HSE06 on r2SCAN geometries run on amorphous-phase In2O3, O atom (bonded to 4 In at 2.09 to 2.42 Å), defect-free quenched configuration #7 (remark: such values missed their lab check; a learned potential made the glass) finished: ¹⁷O QCC (C_Q) = -2.64 MHz
DD-r2SCAN + one-dimensional multiphonon theory with HSE06 coupling run on 4H-SiC, complex formed by a vanadium dopant on a silicon site and a carbon vacancy defect, in the hh configuration (C on h, Si on h), M = 1 μB (q = +2) and 2 μB (q = +1), metastable structure at q = +2 (remark: such values missed their lab check badly, and real capture can be far faster) finished: direct MPE hole capture cross section at 300 K (initial charge +1) = 6.7e-18 cm²
RPBE on r2SCAN geometries run on TiN in Fm-3m, lanthanum dopant on a titanium site (LaTi), element-rich limits at μi = μi(pure element) or where a vacancy formation energy reaches zero, other compounds neglected (remark: not checked against measurements) finished: dissolution energy of La from bulk La (Ti-rich) = 3.42 eV, dissolution energy of La from bulk La (N-rich) = 1.66 eV
PBEsol on r2SCAN geometries run on MoP in P-6m2, scandium diffusion by exchange with a vacancy, Mo-site substitutional–vacancy pair, vacancy also on the Mo site (remark: the same calculation in r2SCAN missed its lab check; a structure wasn't relaxed in its final electronic state) finished: activation energy of diffusion at a fixed vacancy concentration = 4.05 eV
hybrid DFT (HSE06) run on substitutional N on an O site with added F near the amorphous HfO2/amorphous In2O3 interface, z = 5.5 Å into amorphous In2O3, with z = 0 at interface 1 (remark: one site in one model; its depth differs with its charge) finished: total spin magnetic moment (q = +5) = 1 Bohr magnetons, maximum Hirshfeld spin moment on a single atom (N), charge state +5 = 0.45 Bohr magnetons
DFT (r2SCAN) run on amorphous Ga-Zn oxide (Ga:Zn = 5:1), O atom (bonded to 2 Ga and 1 Zn; 3.62 Å from the defect) at an O vacancy (charge +2; the missing O was bonded to 3 Ga; nearest metals Ga at 2.6 Å, Ga at 2.7 Å, Ga at 2.8 Å, Ga at 3.0 Å and Ga at 3.4 Å) (remark: not checked against measurements; a learned potential made the glass; without the cell's charged background, about 0.2 eV higher per unit of positive charge; with the core hole its sign may differ) finished: initial-state ΔBE(O 1s) vs. the O mean in the defect-free film = -0.05 eV, O 1s BE shift (initial state only, same atom, defective minus pristine) = 0.05 eV
PBE0-D3(BJ)/SMD//B3LYP-D4 run on the aqueous reaction H3PO4 + Ti(OH)3(NHTiF3) → TiF3(OP(O)(OH)2) + Ti(OH)3(NH2), undissociated molecules at 1 mol/L in pure water, no explicit solvent (remark: checked against only a few measurements) finished: ΔG of reaction (25 °C) = -71.9 kJ mol⁻¹
transition-state theory on r2SCAN+rVV10 run on GaN(10-10) terminated by Ga–NH2 and N–H groups (one per surface Ga and N, respectively), reaction NH2* + H2O2 → OOH* + NH3 (surface group's replacement), lateral cell size 0.99 nm² (remark: not checked against measurements) finished: base-10 log of the elementary-step rate constant, in s⁻¹, from the adsorbed initial state at 300 °C = 5.2, base-10 log of the elementary-step rate constant, in s⁻¹, from the adsorbed initial state at 400 °C = 6.2
r2SCAN+rVV10 run on vitreous As2Se3, reaction As-Se + HF → As-F + H-Se of one molecule with one As-Se bond, breaking one 2.49 Å bond, chosen for its low saddle-point energy, between an attacked As with 3 Se ligands and a leaving Se linking 2 As at an angle of 90° (remark: not checked against measurements; a learned potential made the glass) finished: initial-state energy (molecule next to the bond) referenced to the free gas and the bare glass = -0.34 eV
transition-state theory on r2SCAN+rVV10 run on isolated Co adatom on 2 ML of pseudomorphic Pd on Ru(0001) (remark: not checked against measurements; the added element's arrangement is assumed; only a scale, as the barrier is under 3 kT) finished: Γ_hop per path in the easiest direction at 250 °C = 1e+11 s⁻¹, Γ_hop per path in the easiest direction at 400 °C = 1.9e+11 s⁻¹
optB88-vdW//rev-vdW-DF2 run on Co(CO)3(NO)* ⟶ Co(CO)2(NO)* + CO* on Al/Co-terminated CoAl(110) with a CH3 areal density of 4.4 per nm², lateral cell area: 0.91 nm² (remark: the same calculation in rev-vdW-DF2 missed its lab check on clean surfaces' barriers; the saddle has no imaginary mode on a rigid slab; the layer rearranges into a higher form than its reference, and a lower one may exist; further bonds break past the saddle) finished: transition-state energy relative to the gas-phase reactant = -2.64 eV, ΔΔE_TS (covered − clean, each vs. gas phase) = 0.02 eV
hybrid DFT (HSE06) run on hafnon (HfSiO4), aluminum-fluorine pair (AlSi–FO), lowest formation energy configuration for each q (remark: the supercell may bias an open shell's anisotropy; not checked against measurements) finished: lowest eigenvalue of the elastic dipole tensor in charge state +1, with the Fermi level at the VBM (positive for lattice expansion) = 4.9 eV, intermediate principal double-force moment of the defect (elastic dipole, positive = expansive), charge +1, Fermi level at the top of the valence band = 6.2 eV, largest elastic dipole eigenvalue at charge +1, Fermi energy at the valence-band maximum (positive if the lattice expands) = 13.1 eV